{"compound": "AgRb2Br3Cl", "space_group": "Amm2, #38", "method": "PET-OMat-S (machine-learned potential)", "VRH shear modulus G [GPa]": 5.01, "E_Hill [GPa]": 12.62, "Poisson's ratio (Voigt–Reuss–Hill average)": 0.261}
{"compound": "MnCo4AgTe8", "space_group": "F-43m, #216", "method": "MACE-MPA-0 (machine-learned potential)", "VRH shear modulus G [GPa]": 21.96, "E_Hill [GPa]": 58.29, "C11 [GPa]": 79.09, "C12 [GPa]": 44.81, "C44 [GPa]": 25.92, "ω_max(Γ) of the simulation cell [1/cm]": 249.0}
{"compound": "CoLa2SiGe", "space_group": "Cm, #8", "method": "PET-OMat-S (machine-learned potential)", "VRH shear modulus G [GPa]": 29.59, "E_Hill [GPa]": 78.15, "ω_max(Γ) of the simulation cell [1/cm]": 317.3, "enthalpy of mixing ΔH_mix from the C2/m end members La2CoGe2 and La2CoSi2 [meV/atom]": 2.402, "Poisson's ratio (Voigt–Reuss–Hill average)": 0.321, "polycrystalline longitudinal elastic wave velocity v_l [km s⁻¹]": 4.194}
{"compound": "AgMg2Sr", "space_group": "Cmcm, #63", "method": "PET-OMAD-S (machine-learned potential)", "VRH shear modulus G [GPa]": 16.59, "E_Hill [GPa]": 42.43, "Poisson's ratio (Voigt–Reuss–Hill average)": 0.279, "polycrystalline longitudinal elastic wave velocity v_l [km s⁻¹]": 3.731, "transverse acoustic velocity v_T in polycrystalline form [km s⁻¹]": 2.067, "Debye temperature (elastic) [K]": 231.1}
{"compound": "Cu4AgPt3", "space_group": "Pmm2, #25", "method": "SevenNet-l3i5 (machine-learned potential)", "VRH shear modulus G [GPa]": 45.18, "E_Hill [GPa]": 124.6, "ω_max(Γ) of the simulation cell [1/cm]": 228.6, "Poisson's ratio (Voigt–Reuss–Hill average)": 0.379, "polycrystalline longitudinal elastic wave velocity v_l [km s⁻¹]": 4.068, "transverse acoustic velocity v_T in polycrystalline form [km s⁻¹]": 1.799}
{"compound": "Hf4Fe2PdPtSb4", "space_group": "I-4", "method": "r²SCAN", "VRH shear modulus G [GPa]": 73.68, "E_Hill [GPa]": 189.6, "enthalpy of mixing ΔH_mix from the I-42d end members Hf2FePtSb2 and Hf2FePdSb2 [meV/atom]": 0.236, "Poisson's ratio (Voigt–Reuss–Hill average)": 0.287, "polycrystalline longitudinal elastic wave velocity v_l [km s⁻¹]": 4.674, "transverse acoustic velocity v_T in polycrystalline form [km s⁻¹]": 2.555}
{"compound": "NbW2Mo8", "space_group": "C2/m", "method": "PET-OMat-S (machine-learned potential)", "VRH shear modulus G [GPa]": 113.0, "E_Hill [GPa]": 294.6, "Poisson's ratio (Voigt–Reuss–Hill average)": 0.304, "polycrystalline longitudinal elastic wave velocity v_l [km s⁻¹]": 5.892, "transverse acoustic velocity v_T in polycrystalline form [km s⁻¹]": 3.128, "Debye temperature (elastic) [K]": 412.5}
{"compound": "CaHgBr2", "space_group": "R-3m", "method": "PET-OMat-S (machine-learned potential)", "remark": "doubtful: it relaxed to a cell whose proportions differ from the given one's by over 8%", "VRH shear modulus G [GPa]": 2.77, "E_Hill [GPa]": 6.98, "C11 [GPa]": 20.39, "C12 [GPa]": 4.68, "C13 [GPa]": 1.16, "C33 [GPa]": 3.55}